Computed values

| Crystal | Symmetry | Case | Functional | Remark | Result |
|---|---|---|---|---|---|
| Ta3SiGe4 | P-43m, cubic | - | PET-OMat-S (machine-learned potential) | - | volume 24.6 Å³/atom |
| Sb2S | Cmce, orthorhombic | P = 4 GPa | DFT-PBEsol | - | volume 22.9 Å³/atom |
| Fe5Co3 intermetallic | Cmmm, orthorhombic | (001) plane strained biaxially by +1.5% | DFT-PBE | - | density of states within about 0.2 eV of the Fermi level 0.714 states/eV per atom; spin polarisation near the Fermi level -52.94 %; largest spin moment on one atom 2.650 μB; energy relative to the unstrained cell 5.014 meV/atom; mean in-plane stress, positive in tension 4.768 GPa |
| ordered Hg0.5Zn0.5S0.75Se0.25 | P3m1, trigonal | - | DFT-PBEsol | doubtful: the gap is so narrow that the bands may be inverted | hole mass (harmonic mean over directions) 0.113 m_e |